DFT results

At the DFT-HSE06 level, AlKS2 (space group I-4m2) shows a formation energy of -1.34 eV per atom.
According to PET-OMat-S (machine-learned potential), Cr2Sr2OSe2F2 (space group I4/mmm) (P = 12 GPa) has a volume of 15.8 Å³ per atom.
At the DFT-PBEsol level, Hg4S2SeTe (space group Cm) shows a lowest optical phonon at the zone centre (negative if imaginary) of -53.66 cm⁻¹.
At the DFT-r2SCAN level, Hg4ZnSnSe4Te2 (space group Cm) (P = 4 GPa) (remark: without LO-TO splitting) shows a highest zone-center phonon of 239 cm⁻¹.